Task: estimate the r²SCAN+DMFT at 600 K with a fixed double counting, paramagnetic result for ThCr2Si2-type LaCo2Si2 (space group I4/mmm).
Answer: PM-state E_gap (DMFT) 0.0 eV, effective mass enhancement from dynamical mean-field theory 1.37, instantaneous local moment (DFT+DMFT) 1.363 Bohr magnetons and long-time local moment from DMFT 0.23 Bohr magnetons

Q: What does r²SCAN+DMFT at 600 K with a fixed double counting, paramagnetic give for Co7 Fe1 (space group Im-3m) (double counting: fixed, bands: r2scan, kelvin: 600)?
A: The PM-state E_gap (DMFT) is 0.0 eV, the maximum single-axis long-lived local moment of the paramagnetic phase from DMFT is 2.28 Bohr magnetons and the largest unscreened (instantaneous) local moment along one axis within DMFT is 2.60 Bohr magnetons.

Task: estimate the r²SCAN+DMFT at 600 K with a fixed double counting, paramagnetic result for TiNi (space group I4/mmm).
Answer: PM-state E_gap (DMFT) 0.0 eV, largest unscreened (instantaneous) local moment along one axis within DMFT 1.69 Bohr magnetons and maximum single-axis long-lived local moment of the paramagnetic phase from DMFT 0.68 Bohr magnetons
As measured, TiNi (phase not stated) has a band gap of 0 eV (metallic, no gap).

Task: estimate the PBEsol+DMFT at 600 K with a fixed double counting, paramagnetic result for B6 Mn5 (space group Cmmm).
Answer: PM-state E_gap (DMFT) 0.0 eV, largest unscreened (instantaneous) local moment along one axis within DMFT 2.35 Bohr magnetons and maximum single-axis long-lived local moment of the paramagnetic phase from DMFT 1.51 Bohr magnetons

Task: estimate the r²SCAN+DMFT at 600 K with a fixed double counting, paramagnetic result for Ta3SiC (space group Cmcm).
Answer: PM-state E_gap (DMFT) 0.0 eV, effective mass enhancement from dynamical mean-field theory 1.05, Sommerfeld constant per formula unit calculated within DMFT 5.1 mJ/(mol K²), largest unscreened (instantaneous) local moment along one axis within DMFT 1.66 Bohr magnetons and maximum single-axis long-lived local moment of the paramagnetic phase from DMFT 0.00 Bohr magnetons

Task: estimate the r²SCAN+DMFT at 600 K with a fixed double counting, paramagnetic result for Fe2 Hf3 Si3 (space group Cmcm).
Answer: PM-state E_gap (DMFT) 0.0 eV, effective mass enhancement from dynamical mean-field theory 1.25, Sommerfeld constant per formula unit calculated within DMFT 17.4 mJ/(mol K²), largest unscreened (instantaneous) local moment along one axis within DMFT 1.72 Bohr magnetons and maximum single-axis long-lived local moment of the paramagnetic phase from DMFT 0.33 Bohr magnetons

Q: What does PBEsol+DMFT at 600 K with a fixed double counting, paramagnetic give for Co1 Si1 Ti1 (space group P-62m)?
A: The PM-state E_gap (DMFT) is 0.0 eV, the effective mass enhancement from dynamical mean-field theory is 1.33, the Sommerfeld constant per formula unit calculated within DMFT is 7.8 mJ/(mol K²), the largest unscreened (instantaneous) local moment along one axis within DMFT is 1.61 Bohr magnetons and the maximum single-axis long-lived local moment of the paramagnetic phase from DMFT is 0.20 Bohr magnetons.

Q: What does PBEsol+DMFT at 600 K with a fixed double counting, paramagnetic give for Be1 Fe1 Pt2 (space group P4/mmm)?
A: The PM-state E_gap (DMFT) is 0.0 eV, the instantaneous local moment (DFT+DMFT) is 2.911 Bohr magnetons and the long-time local moment from DMFT is 2.74 Bohr magnetons.

Q: What does PBEsol+DMFT at 600 K with J = 0 eV and a fixed double counting, paramagnetic give for N1 Ta1 Ti3 (space group Pm-3m) (j: 0.0, double counting: fixed, bands: pbesol, kelvin: 600)?
A: The PM-state E_gap (DMFT) is 0.0 eV, the effective mass enhancement from dynamical mean-field theory is 1.10, the Sommerfeld constant per formula unit calculated within DMFT is 7.1 mJ/(mol K²), the maximum single-axis long-lived local moment of the paramagnetic phase from DMFT is 0.10 Bohr magnetons and the largest unscreened (instantaneous) local moment along one axis within DMFT is 1.45 Bohr magnetons.

Task: estimate the PBEsol+DMFT at 600 K with a fixed double counting, paramagnetic result for Mn1 Pt6 Sc1 (space group P4/mmm) (double counting: fixed, bands: pbesol, kelvin: 600).
Answer: PM-state E_gap (DMFT) 0.0 eV, maximum single-axis long-lived local moment of the paramagnetic phase from DMFT 4.01 Bohr magnetons and largest unscreened (instantaneous) local moment along one axis within DMFT 4.11 Bohr magnetons

Q: What does r²SCAN+DMFT at 600 K with J = 0.4 eV and a fixed double counting, paramagnetic give for Co3 P4 Y2 (space group Cmce) (j: 0.4, double counting: fixed, bands: r2scan, kelvin: 600)?
A: The PM-state E_gap (DMFT) is 0.0 eV, the effective mass enhancement from dynamical mean-field theory is 1.49, the Sommerfeld constant per formula unit calculated within DMFT is 18.9 mJ/(mol K²), the maximum single-axis long-lived local moment of the paramagnetic phase from DMFT is 0.37 Bohr magnetons and the largest unscreened (instantaneous) local moment along one axis within DMFT is 1.31 Bohr magnetons.

Q: What does r²SCAN+DMFT at 600 K with a fixed double counting, paramagnetic give for L21 Co₂FeSn (double counting: fixed, kelvin: 600)?
A: The PM-state E_gap (DMFT) is 0.0 eV, the maximum single-axis long-lived local moment of the paramagnetic phase from DMFT is 2.60 Bohr magnetons and the largest unscreened (instantaneous) local moment along one axis within DMFT is 2.82 Bohr magnetons.

Q: What does PBEsol+DMFT at 600 K with a fixed double counting, paramagnetic give for Heusler Rh₂NiSn?
A: The PM-state E_gap (DMFT) is 0.0 eV, the effective mass enhancement from dynamical mean-field theory is 2.23, the Sommerfeld constant per formula unit calculated within DMFT is 34.7 mJ/(mol K²), the largest unscreened (instantaneous) local moment along one axis within DMFT is 1.16 Bohr magnetons and the maximum single-axis long-lived local moment of the paramagnetic phase from DMFT is 0.68 Bohr magnetons.

Q: What does PBEsol+DMFT at 600 K with a fixed double counting, paramagnetic give for Fe4 Mo4 Si7 (space group I4/mmm)?
A: The PM-state E_gap (DMFT) is 0.0 eV, the effective mass enhancement from dynamical mean-field theory is 1.44, the Sommerfeld constant per formula unit calculated within DMFT is 53.8 mJ/(mol K²), the largest unscreened (instantaneous) local moment along one axis within DMFT is 1.74 Bohr magnetons and the long-time local moment from DMFT is 0.44 Bohr magnetons.

Q: What does PBEsol+DMFT at 600 K with a fixed double counting, paramagnetic give for Ga4 Hf2 Ti3 (space group Cmcm) (double counting: fixed, bands: pbesol, kelvin: 600)?
A: The PM-state E_gap (DMFT) is 0.0 eV, the effective mass enhancement from dynamical mean-field theory is 1.25, the Sommerfeld constant per formula unit calculated within DMFT is 29.1 mJ/(mol K²), the maximum single-axis long-lived local moment of the paramagnetic phase from DMFT is 0.40 Bohr magnetons and the largest unscreened (instantaneous) local moment along one axis within DMFT is 1.669 Bohr magnetons.

Q: What does r²SCAN+DMFT at 600 K with a fixed double counting, paramagnetic give for Co2 Y1 Zn10 (space group Fmmm)?
A: The PM-state E_gap (DMFT) is 0.0 eV.

Task: estimate the PBEsol+DMFT at 600 K with a fixed double counting, paramagnetic result for Nb3 O1 (space group R-3c).
Answer: PM-state E_gap (DMFT) 0.0 eV, effective mass enhancement from dynamical mean-field theory 1.11, Sommerfeld constant per formula unit calculated within DMFT 7.0 mJ/(mol K²), instantaneous local moment (DFT+DMFT) 1.707 Bohr magnetons and long-time local moment from DMFT 0.10 Bohr magnetons

Task: estimate the r²SCAN+DMFT at 600 K with a fixed double counting, paramagnetic result for B2 Ni5 (space group C2/c).
Answer: PM-state E_gap (DMFT) 0.0 eV, effective mass enhancement from dynamical mean-field theory 1.27, Sommerfeld constant per formula unit calculated within DMFT 9.0 mJ/(mol K²), largest unscreened (instantaneous) local moment along one axis within DMFT 1.02 Bohr magnetons and maximum single-axis long-lived local moment of the paramagnetic phase from DMFT 0.06 Bohr magnetons

Q: What does r²SCAN+DMFT at 600 K with a fixed double counting, paramagnetic give for Co4 Fe7 Ga1 (space group P-1)?
A: The PM-state E_gap (DMFT) is 0.0 eV, the largest unscreened (instantaneous) local moment along one axis within DMFT is 2.57 Bohr magnetons and the maximum single-axis long-lived local moment of the paramagnetic phase from DMFT is 2.22 Bohr magnetons.

Q: What does PBEsol+DMFT at 600 K with a fixed double counting, paramagnetic give for Ag1 Cs2 Nb1 Te4 (space group Fddd)?
A: The PM-state E_gap (DMFT) is 1.3 eV, the instantaneous local moment (DFT+DMFT) is 1.715 Bohr magnetons and the long-time local moment from DMFT is 0.00 Bohr magnetons.

Task: estimate the r²SCAN+DMFT at 600 K with a fixed double counting, paramagnetic result for Mn1 Os1 (space group Pm-3m) (double counting: fixed, bands: r2scan, kelvin: 600).
Answer: PM-state E_gap (DMFT) 0.0 eV, maximum single-axis long-lived local moment of the paramagnetic phase from DMFT 2.51 Bohr magnetons and largest unscreened (instantaneous) local moment along one axis within DMFT 2.94 Bohr magnetons

Task: estimate the PBEsol+DMFT at 600 K with a fixed double counting, paramagnetic result for C2 N1 Ti3 (space group P-3m1) (double counting: fixed, bands: pbesol, kelvin: 600).
Answer: PM-state E_gap (DMFT) 0.0 eV, effective mass enhancement from dynamical mean-field theory 1.10, Sommerfeld constant per formula unit calculated within DMFT 3.4 mJ/(mol K²), maximum single-axis long-lived local moment of the paramagnetic phase from DMFT 0.03 Bohr magnetons and largest unscreened (instantaneous) local moment along one axis within DMFT 1.50 Bohr magnetons

Q: What does r²SCAN+DMFT at 600 K with a fixed double counting, paramagnetic give for Ni2 Rh1 Y6 (space group Immm) (double counting: fixed, bands: r2scan, kelvin: 600)?
A: The PM-state E_gap (DMFT) is 0.0 eV, the effective mass enhancement from dynamical mean-field theory is 1.03, the Sommerfeld constant per formula unit calculated within DMFT is 17.0 mJ/(mol K²), the maximum single-axis long-lived local moment of the paramagnetic phase from DMFT is 0.05 Bohr magnetons and the largest unscreened (instantaneous) local moment along one axis within DMFT is 1.18 Bohr magnetons.

Q: What does PBEsol+DMFT at 600 K with a fixed double counting, paramagnetic give for LiLaNi (space group Pnma) (double counting: fixed, bands: pbesol, kelvin: 600)?
A: The PM-state E_gap (DMFT) is 0.0 eV, the effective mass enhancement from dynamical mean-field theory is 1.07, the Sommerfeld constant per formula unit calculated within DMFT is 5.1 mJ/(mol K²), the maximum single-axis long-lived local moment of the paramagnetic phase from DMFT is 0.02 Bohr magnetons and the largest unscreened (instantaneous) local moment along one axis within DMFT is 0.97 Bohr magnetons.